1. Th2(BO4)(PO4) (space group P21/c): r2SCAN nearest-neighbour bond length d(B–O) 1.45 Å, nearest-neighbour bond length d(P–O) 1.52 Å, nearest-neighbour bond length d(Th–O) 2.23 Å
2. Mg9Sn5 (space group R-3): r2SCAN nearest-neighbour bond length d(Mg–Sn) 2.87 Å
3. La2MgIn (space group Fm-3m): r2SCAN nearest-neighbour bond length d(La–In) 3.43 Å, nearest-neighbour bond length d(La–Mg) 3.43 Å
4. La3PSe2 (space group C2/c): r2SCAN+rVV10 nearest-neighbour bond length d(La–P) 2.95 Å, nearest-neighbour bond length d(La–Se) 3.03 Å